Rb2NaIrCl6 (P-3m1) / r2SCAN+SOC / magnitude of the valence-band spin splitting 0.00 meV / linear-in-k valence-band spin-splitting parameter 0.00 eV Å / CB spin splitting 0.00 meV / CB spin-splitting coefficient α 0.00 eV Å
KLiThBr6 (P-31c) / r2SCAN+SOC / magnitude of the valence-band spin splitting 0.00 meV / linear-in-k valence-band spin-splitting parameter 0.00 eV Å / CB spin splitting 0.00 meV / CB spin-splitting coefficient α 0.00 eV Å
K2CuMgCl5 (Cmc21) / r2SCAN+SOC / magnitude of the valence-band spin splitting 55 meV / linear-in-k valence-band spin-splitting parameter 0.43 eV Å / CB spin splitting 0.00 meV
C20H12Cd3N14S6 (P-1) / r2SCAN+SOC / magnitude of the valence-band spin splitting 0.00 meV / linear-in-k valence-band spin-splitting parameter 0.00 eV Å / CB spin splitting 0.00 meV / CB spin-splitting coefficient α 0.00 eV Å
BiInSnBr6 (P-31c) / r2SCAN+SOC / magnitude of the valence-band spin splitting 0.00 meV / linear-in-k valence-band spin-splitting parameter 0.00 eV Å / CB spin splitting 0.00 meV / CB spin-splitting coefficient α 0.00 eV Å
vanadium dioxyfluoride (Pbcm) / r2SCAN+SOC / magnitude of the valence-band spin splitting 0.00 meV / linear-in-k valence-band spin-splitting parameter 0.00 eV Å / CB spin splitting 0.00 meV / CB spin-splitting coefficient α 0.00 eV Å
Al2Ge2O7 (C2/m) / r2SCAN+SOC / magnitude of the valence-band spin splitting 0.00 meV / linear-in-k valence-band spin-splitting parameter 0.00 eV Å / CB spin splitting 0.00 meV / CB spin-splitting coefficient α 0.00 eV Å
KZrS2F (P21/m) / r2SCAN+SOC / magnitude of the valence-band spin splitting 0.00 meV / linear-in-k valence-band spin-splitting parameter 0.00 eV Å / CB spin splitting 0.00 meV / CB spin-splitting coefficient α 0.00 eV Å